DFT results

Ir8RhTi3 [P2/m, #10]
functional: GGA-PBEsol
bulk modulus: 319 GPa

Al2GaP3 [Cc, #9]
functional: HSE
bulk modulus: 90 GPa

CuLa2Si [R3m, #160]
functional: PET-OMAD-S (machine-learned potential)
remark: doubtful: it relaxed to a cell whose proportions differ from the given one's by over 8%
bulk modulus: 61 GPa

AgBC4N4 [P-43m, #215]
functional: HSE
bulk modulus: 33 GPa

Al5As2Sb3 [R3m, #160]
functional: PET-OMAD-S (machine-learned potential)
bulk modulus: 55 GPa

PbMnSc [P4/nmm, #129]
functional: r²SCAN
bulk modulus: 72 GPa

ZrCu2S3 [P21/m, #11]
functional: MACE-MPA-0+D3(BJ) (machine-learned potential)
remark: doubtful: the cell is unstable against strain in DFT
bulk modulus: 61 GPa

Pu4Se3S [Pm-3m, #221]
functional: r²SCAN
bulk modulus: 63 GPa

AlGa4Sb5 [I-4, #82]
functional: GGA-PBEsol
bulk modulus: 52 GPa

Ag2Sc2Sr2TeSe5 [Cm, #8]
functional: PET-OMat-S+D3(BJ) (machine-learned potential)
bulk modulus: 52 GPa

ScMo2Al2In2 [Imm2]
functional: GGA-PBEsol
bulk modulus: 133 GPa

MgBa2AsSb [Cmc21, #36]
functional: GGA-PBEsol
bulk modulus: 33 GPa